{"compound": "K2NiF4-type barium orthostannate", "system": "gap: HSE06, wavelength: 470, thickness: 500", "method": "r²SCAN with independent particles and HSE06's gap, at 470 nm", "sub-direct-gap refractive index n(470 nm)": 1.998, "birefringence at 470 nm (if below the direct band gap)": 0.042}